Computed values

Within HSE06, an O vacancy holding two H (charge +1; as two H on metals; the missing O was bonded to 2 In and 2 Zn; nearest metals Zn at 2.0 Å, In at 2.0 Å, Zn at 2.2 Å, In at 2.9 Å and Ga at 3.0 Å) in amorphous In-Ga-Zn-O (In:Ga:Zn = 1:1:4) (remark: not checked against measurements; a learned potential made the glass; the structure isn't a minimum in HSE06) is found to have an energy of charge state q minus the mean energy of states q−1 and q+1 (q is never stable when positive) of 2.20 eV.
The (111) coherent twin boundary with an anion twin plane in tantalum carbide in Fm$\bar{3}$m was studied in LDA on r2SCAN geometries (remark: not checked against measurements), where its fault energy per unit area equals 587 mJ/m².
Within RPBE ΔSCF on r2SCAN+rVV10 geometries, an N atom (bonded to 2 C and Hf, and to W of the surface; one of 3 alike) of intact adsorbed HfCp(NMe2)3 on bare W(110) surface (coverage 0.88 per nm²) (remark: its lab check passed, but had no case like this) is found to have a N 1s core-electron binding energy (CEBE) from E$_F$ on a scale anchored to one measured line of 398.91 eV.
Within one-shot HSE06 on r2SCAN+rVV10 orbitals and geometries, a free-standing HfO$_2$ slab (parent phase: polar orthorhombic Pca21, orientation: (101), cation layers: 8) (polar axis c, with 1 HF taken up on each face per 36 Å² cell) (remark: not checked against measurements; sensitive to the arrangement of H; the k-mesh can miss a band edge) is found to have an ionization energy I at the face with positive polarization charge of 6.35 eV, an ionization energy of the negative polar surface of 8.96 eV, a depth of the conduction band minimum below the vacuum level of the positive polar face of 1.80 eV, an electron affinity E$_{vac}$ − E$_C$ on the side with negative bound polarization charge of 4.41 eV and a theoretical bandgap (counting any surface states) of 4.55 eV.
a shorted capacitor of wurtzite AlN (0001) between C-ended TaC(111) electrodes (8 cation planes thick, rock-salt TaC strained to fit the film, abrupt single-domain model) was studied in r2SCAN+rVV10 (remark: not checked against measurements), where its out-of-plane internal field E$_{int}$ in the film (positive if parallel to the polarization) equals 9.6 MV/cm.
GaMg$_2$ in P$\bar{6}$2c (r2SCAN structure) was studied in LAK, where its ρ₀λ product along a (constant mean free path approximation) equals 23.5 ×10⁻¹⁶ Ω m², its (ρ₀λ)_c, constant mean free path equals 14.9 ×10⁻¹⁶ Ω m² and its resistivity × mean free path (constant MFP, based on direction-averaged conductivity) equals 19.7 ×10⁻¹⁶ Ω m².
Within r2SCAN ΔSCF, an In atom (neighbours O at 2.07, 2.09, 2.18, 2.23 and 2.59 Å; H at 1.83 Å; nearest metal Ga at 3.11 Å; 1.83 Å from the defect) at interstitial H (charge -1; as H on metal; nearest metals In at 1.8 Å, Zn at 2.0 Å, In at 2.2 Å, In at 2.7 Å and Zn at 2.8 Å) in amorphous InGaZnO$_4$ (a-InGaZnO$_4$) (remark: not checked against measurements; a learned potential made the glass; usually not the lowest form at this charge; without the cell's charged background, about 0.2 eV higher per unit of positive charge) is found to have a ΔBE(In 3d) relative to the In mean in the defect-free film of -0.51 eV.
O adlayer on the mixed Al/Ir-terminated IrAl(110) surface (1.02 nm² cell) was studied in optB88-vdW//rev-vdW-DF2 (remark: not checked against measurements; the surface itself rearranges), where its adsorbate formation energy averaged over the layer, 8.8 nm⁻², with the chemical potential set by O$_2$(g) equals -3.06 eV, its adsorbate formation energy averaged over the layer, 9.8 nm⁻², with the chemical potential set by O$_2$(g) equals -3.00 eV, its adsorbate formation energy averaged over the layer, 11.7 nm⁻², with the chemical potential set by O$_2$(g) equals -2.88 eV, its adsorbate formation energy averaged over the layer, 13.7 nm⁻², with the chemical potential set by O$_2$(g) equals -2.79 eV and its adsorbate formation energy averaged over the layer, 15.6 nm⁻², with the chemical potential set by O$_2$(g) equals -2.70 eV.
Within B2GP-PLYP-D3(BJ)//ωB97X-D3(BJ), the gas-phase dissociative electron attachment e⁻ + AlMe2I → AlMe2 + I⁻ (remark: not checked against measurements) is found to have a thermochemical threshold E$_{th}$(0 K) of 0.85 eV.
Within CCSD(T)//PBE0-D3(BJ), the gas-phase reaction WO2H2 → WO2H + H (remark: not checked against measurements) is found to have a bond dissociation enthalpy (BDE) at 298 K of 338.3 kJ mol⁻¹.
the gas-phase silylation reaction SiH$_2$Cl$_2$ + SiHCl$_3$ → SiHCl$_2$SiCl$_3$ + H$_2$ was studied in transition-state theory with Eckart tunneling on ωB97M-V//ωB97X-D3(BJ) (remark: not checked against measurements), where its log10(k$_∞$/k$_{coll}$) at 100 °C equals -43.6, its log10(k$_∞$/k$_{coll}$) at 200 °C equals -35.5, its log10(k$_∞$/k$_{coll}$) at 300 °C equals -30.2 and its log10(k$_∞$/k$_{coll}$) at 400 °C equals -26.4.
Within B3LYP-D4/C-PCM with 12 explicit outer waters, [W(OH)4(H2O)2](aq) (octahedral, triplet) is found to have an average W–OH bond length of 2.005 angstrom, an average tungsten–water bond length of 2.223 angstrom, a mean count of donated hydrogen bonds to outer-sphere water of 7.3 and an average number of H-bonds accepted from outer-shell waters of 6.
the gas-phase ion-pair formation e⁻ + GeMeBr2 → GeBr2⁻ + CH3⁺ + e⁻ was studied in PBE0-D3(BJ)//ωB97X-D3(BJ) (remark: not checked against measurements), where its thermochemical threshold E$_{th}$(0 K) equals 9.70 eV.
the gas-phase dissociative ionization e⁻ + AlH2(SiMe3) → AlH2⁺ + SiMe3 + 2 e⁻ was studied in CCSD(T)//ωB97X-D3(BJ) (remark: not checked against measurements), where its thermochemical threshold E$_{th}$(0 K) equals 10.05 eV.
substitutional magnesium on an ruthenium site in a-Ru$_{37}$Ta$_{37}$N$_{26}$ (mean over sites) was studied in RPBE on r2SCAN geometries (remark: not checked against measurements; a learned potential made the glass; only 2 sites gave a value), where its substitutional formation energy referenced to bulk Mg and bulk Ru equals 0.47 eV.
Within r2SCAN, an In atom (bonded to 6 O at 2.05 to 2.55 Å) in amorphous In-Ga-Zn oxide (In:Ga:Zn = 2:1:1) (defect-free, quenched sample 4) (remark: such values missed their lab check, which had only other elements; a learned potential made the glass; the sign means little, as η is near 1) is found to have an indium-115 quadrupolar coupling C_Q of 223 MHz and an electric field gradient asymmetry parameter of 0.98.
Within r2SCAN+rVV10//rev-vdW-DF2, the reaction Ru(CH3NC(CH3)NCH2)(Me-amd)(CO)2* → Ru(Me-amd)(CO)2* + CH3NC(CH3)NCH2* on Ru(0001) (Me-amd: N,N'-dimethylacetamidinate) (remark: the same calculation in rev-vdW-DF2 missed its lab check; the barrier may be far too high, as the path may not begin at the reactant's lowest pose; no saddle, as the path falls straight to the products) is found to have a barrier along the proposed path, relative to the adsorbed reactant of 0.33 eV.
the reaction in water with H$_2$O and Ti(OH)$_3$(NHTi(OH)$_3$) as reactants and Ti(OH)$_3$(NH$_2$) and Ti(OH)$_4$ as products (undissociated molecules at 1 mol/L in pure water, no explicit solvent) was studied in LC-ωPBE-D3(BJ)/SMD//B3LYP-D4 (remark: checked against only a few measurements), where its Δ$_r$G(25 °C) equals -73.9 kJ mol⁻¹.
F-43m InP containing 6.1×10²⁰ cm⁻³ of Be_In defects (3.12% of In sites) (periodic array of neutral dopants, at the undoped r2SCAN+rVV10 lattice, no spin-orbit coupling) was studied in LAK on r2SCAN geometries (remark: not checked against measurements), where its number of free holes contributed by each dopant atom equals 1.
Within LAK on r2SCAN geometries, an O atom (neighbours Zn at 2.05 Å (which has 4 O), In at 2.30 Å (5 O), In at 2.33 Å (5 O); H at 0.972 Å; 0.97 Å from the defect) at an O vacancy holding two H (charge +1; as one H on metal and a hydroxyl; the missing O was bonded to 2 In and 1 Ga; nearest metals Ga at 1.9 Å, In at 2.4 Å, In at 2.5 Å, Zn at 3.2 Å and Zn at 3.7 Å) in amorphous In-Ga-Zn-O (In:Ga:Zn = 5:1:6) (remark: not checked against measurements; a learned potential made the glass; this form is never the stable one in HSE06) is found to have a ¹⁷O isotropic hfcc of -37.2 MHz, a ¹⁷O hyperfine principal value (smallest in magnitude) of -27.9 MHz, an oxygen-17 principal hyperfine parameter A of intermediate magnitude of -28.4 MHz and a largest-magnitude ¹⁷O A-tensor principal component of -55.3 MHz.
Within r2SCAN ΔSCF, S substituting for Si in zinc-blende SiGe (an ordered alloy, charge +2, atom: Si with 4 Ge at 2.39 to 2.42 Å, 4.0 Å from the defect) (remark: such values missed their lab check; one k-point can split like atoms by about 0.3 eV; the frozen core may make Si's shifts 10 to 20% too large) is found to have a binding-energy shift of the Si 2p photoemission peak from its position in the defect-free material of 0.55 eV, an initial-state Si 2p binding-energy shift with respect to the pristine crystal of 0.55 eV and a core-hole screening component of the silicon 2p XPS chemical shift vs. the defect-free crystal of 0.00 eV.
Within (RPA+rSE)@PBEsol//r2SCAN+rVV10, the reaction HCl(g) → HCl(surface, split or whole) on OH-bearing a-SiO$_2$ + 4.1 HCl(ads)/nm² in a rearranged geometry (1.45 nm² cell) (remark: not checked against measurements; a rebuilt layer, which a real surface needn't reach; one patch of a glass that a learned potential made) is found to have a ΔE$_r$ averaged over coverage from 0 to this value of -0.39 eV.
Within transition-state theory on r2SCAN+rVV10, the reaction Si-N + H2O → Si-OH + H-N of one molecule with one Si-N bond in non-crystalline Si$_2$N$_2$O (at one 1.88 Å bond picked for a low transition state, with the attacked Si bonded to 4 N, and the leaving N to 3 Si at angles of 89° and 156° to the bond) (remark: not checked against measurements; a learned potential made the glass; other bonds change too; rough, as the saddle's unstable mode wasn't resolved; no tunnelling or back reaction) is found to have a log10 prefactor (s⁻¹, incl. ZPE term, 25 °C) of 12.5, a log₁₀ k (k in s⁻¹, from the reactant complex, 400 °C) of 11.9, a log10 per-bond rate (s⁻¹, equilibrated with 1 bar of gas, 400 °C) of 3.5, a log10 prefactor (s⁻¹, incl. ZPE term, 400 °C) of 12.8, a log₁₀ k (k in s⁻¹, from the reactant complex, 900 °C) of 12.4 and a log10 per-bond rate (s⁻¹, equilibrated with 1 bar of gas, 900 °C) of 3.9.
The reaction [C2H3O2]* + Ru(EtCp)2 → EtCp* + [C2H3O2]Ru(EtCp)* (Ru(EtCp)2 = bis(ethylcyclopentadienyl)ruthenium) at a full inhibitor layer of acetic acid (bound by AcOH + OH* → C2H3O2* + H2O; 5.7 per nm²) on (0001) surface of wurtzite CoO bearing 5.7 bridging OH groups per square nanometre, representing cobalt native oxide (1.40 nm² cell) was studied in rev-vdW-DF2//r2SCAN+rVV10 (remark: not checked against measurements; from a constrained structure, not a true saddle; this method nearly closes the oxide's gap), where its TS energy relative to separated reactants equals 3.93 eV and its barrier height measured from the adsorbed state equals 4.48 eV.
the gas-phase dissociation EtCpH → C7H9 (SMILES C[CH]C1=CC=CC1) + H (parent molecule: 1-ethylcyclopentadiene) was studied in CCSD(T)//ωB97X-D3(BJ) (remark: not checked against measurements), where its ΔE$_{diss}$(0 K) equals 3.39 eV.
Within rev-vdW-DF2//r2SCAN+rVV10, the reaction Ni(OiPr)* + Cl* + iPrOH(g) → Ni(OiPr)2* + HCl(g) at a top Ni atom (originally bonded to 5 Cl) on NiCl$_2$(10$\bar{1}$4) slab (1.44 nm² cell) (remark: not checked against measurements) is found to have a ΔE$_{rxn}$ for the ligand-uptake step of 0.70 eV.
breakdown of Al(CH$_3$)Cl already adsorbed on molybdenum (110) into AlCl* and CH$_3$* was studied in harmonic transition-state theory on rev-vdW-DF2 (remark: this method missed its lab check on barriers; a pose with a barely broken bond is lower), where its log10 of the rate constant of the forward reaction in s⁻¹ at 200 °C equals 9.9, its log10 of the rate constant of the forward reaction in s⁻¹ at 300 °C equals 10.2 and its log10 of the rate constant of the forward reaction in s⁻¹ at 400 °C equals 10.5.
Within r2SCAN+rVV10//rev-vdW-DF2, Rh(PF$_3$)(a) → Rh(a) + PF$_3$(a) on the (111) face of rhodium (remark: the same calculation in rev-vdW-DF2 missed its lab check; the slab's lower magnetic state isn't used) is found to have a forward barrier E$_a$,fwd, referenced to the adsorbed reactant of 0.08 eV.
the reaction Al(hfac)Cl* → AlCl* + hfac* on Al-terminated θ-CuAl2(001) (hfac: hexafluoroacetylacetonate) was studied in r2SCAN+rVV10//rev-vdW-DF2 (remark: this method puts whole depositions too far uphill; the surface itself rearranges), where its ΔE$_{rxn}$ (species adsorbed separately) equals 0.57 eV.
the reactant complex of the gas-phase reaction HfCpCl3 + Si(OH)2(OSiH3)2 → Hf(OSi(OH)(OSiH3)2)Cl3 + CpH (singlet; second reactant: a molecular model of a geminal silanol; surface modeled: silica) was studied in ωB97X-D3(BJ), where its r_H–C (bond formed during the reaction) equals 3.47 angstrom and its H–C Mayer BO (bond made in the reaction) equals 0.00.
OsYB$_2$ in Pnma (r2SCAN structure, axes b < a < c) was studied in LAK + Boltzmann transport with a constant relaxation time (remark: the same calculation in r2SCAN missed its lab check on Hall coefficients for a constant mean free path; a component's sign depends on the scattering that is assumed), where its 295 K ordinary Hall coeff. (low field, B along a, − for electrons, + for holes) equals -23.7 ×10⁻¹⁰ m³/C, its low-field ordinary Hall constant at 295 K for a field applied along the b direction (positive if hole-like) equals -5.23 ×10⁻¹⁰ m³/C, its low-field ordinary Hall coefficient R$_H$ at 295 K for B ∥ c equals -6.90 ×10⁻¹⁰ m³/C and its 295 K ordinary Hall coeff. (low field, avg. over directions, − for electrons, + for holes) equals -11.9 ×10⁻¹⁰ m³/C.
Within HSE06 on r2SCAN+rVV10 geometries, Ce-substituted Pca2₁ ZrO$_2$, 12.5% of cation sites ((001) film at 0% biaxial strain, one quasi-random Zr28Ce4O64 cell) (remark: not checked against measurements) is found to have a theoretical bandgap (counting any defect levels) of 3.87 eV.